We ran WC on Sn$_2$Ca$_2$Se$_3$S in I4/mmm, #139 and found that its E$_{mix}$ (ref. CaSnS$_2$ and CaSnSe$_2$, both P4/mmm) is 4.165 meV per atom. We ran MS2 on SnCaSeS in I$\bar{4}$m2, #119 (remark: doubtful: it includes the strain energy of another functional's geometry) and found that its E$_{mix}$ (ref. CaSnS$_2$ and CaSnSe$_2$, both P4/mmm) is 8.439 meV per atom.